Simulation summary

We ran HSE06@PBE on a sheet of PtO2 (two layers, turned 180°, O over a deeper O) and found that its ionization energy is 8.16 eV.
We ran HSE06@PBE on a 2D slab of WSe2 (bilayer, 180° twist, Se above a hollow site) and found that its ionization energy is 5.26 eV.